Computed values

r2SCAN meta-GGA gives YMgRh₄In₂ intermetallic (P4/mmm) a root mean square atomic displacement (Y, ∥ c, 298 K) of 0.065 Å, a r.m.s. amplitude of thermal vibration of Y transverse to the c-axis at T = 298 K of 0.067 Å, a root mean square atomic displacement (Mg, ∥ c, 298 K) of 0.086 Å, a r.m.s. amplitude of thermal vibration of Mg transverse to the c-axis at T = 298 K of 0.082 Å, a root mean square atomic displacement (Rh, ∥ c, 298 K) of 0.072 Å and a r.m.s. amplitude of thermal vibration of Rh transverse to the c-axis at T = 298 K of 0.073 Å. r2SCAN meta-GGA predicts that thulium copper oxide (Tm₂Cu₂O₅) (Pna2₁) has a u_rms(O) along a at 298 K of 0.075 Å, an rms displacement of O along the b axis at 298 K of 0.084 Å and a root mean square atomic displacement (O, ∥ c, 298 K) of 0.076 Å. r2SCAN meta-GGA predicts that sodium zinc phosphide (NaZnP) (P4/nmm) has a root mean square atomic displacement (Na, ∥ c, 298 K) of 0.122 Å, a r.m.s. amplitude of thermal vibration of Na transverse to the c-axis at T = 298 K of 0.136 Å, a root mean square atomic displacement (Zn, ∥ c, 298 K) of 0.111 Å, a r.m.s. amplitude of thermal vibration of Zn transverse to the c-axis at T = 298 K of 0.100 Å, a root mean square atomic displacement (P, ∥ c, 298 K) of 0.093 Å and a r.m.s. amplitude of thermal vibration of P transverse to the c-axis at T = 298 K of 0.093 Å. r2SCAN meta-GGA predicts that Cu3VO6 (Cmc21) has a u_rms(O) along a at 298 K of 0.107 Å, an rms displacement of O along the b axis at 298 K of 0.135 Å and a root mean square atomic displacement (O, ∥ c, 298 K) of 0.105 Å. r2SCAN meta-GGA gives fergusonite LaNbO₄ (C2/c) a u_rms(O) along a at 298 K of 0.103 Å, an rms displacement of O along the b axis at 298 K of 0.099 Å and a root mean square atomic displacement (O, ∥ c, 298 K) of 0.101 Å. r2SCAN meta-GGA gives Cu2Sb-type MnFeAs a root mean square atomic displacement (Mn, ∥ c, 298 K) of 0.082 Å, a r.m.s. amplitude of thermal vibration of Mn transverse to the c-axis at T = 298 K of 0.095 Å, a root mean square atomic displacement (Fe, ∥ c, 298 K) of 0.074 Å, a r.m.s. amplitude of thermal vibration of Fe transverse to the c-axis at T = 298 K of 0.086 Å, a root mean square atomic displacement (As, ∥ c, 298 K) of 0.072 Å and a r.m.s. amplitude of thermal vibration of As transverse to the c-axis at T = 298 K of 0.079 Å. r²SCAN+rVV10 gives iron niobium sulfide (FeNbS₅) (P2₁/m) a u_rms(S) along a at 298 K of 0.103 Å, an rms displacement of S along the b axis at 298 K of 0.091 Å and a root mean square atomic displacement (S, ∥ c, 298 K) of 0.102 Å. r²SCAN+rVV10 predicts that cesium neodymium sulfide (CsNdS₂) (R-3m) has a root mean square atomic displacement (Cs, ∥ c, 298 K) of 0.114 Å, a r.m.s. amplitude of thermal vibration of Cs transverse to the c-axis at T = 298 K of 0.138 Å, a root mean square atomic displacement (Nd, ∥ c, 298 K) of 0.098 Å, a r.m.s. amplitude of thermal vibration of Nd transverse to the c-axis at T = 298 K of 0.085 Å, a root mean square atomic displacement (S, ∥ c, 298 K) of 0.098 Å and a r.m.s. amplitude of thermal vibration of S transverse to the c-axis at T = 298 K of 0.097 Å.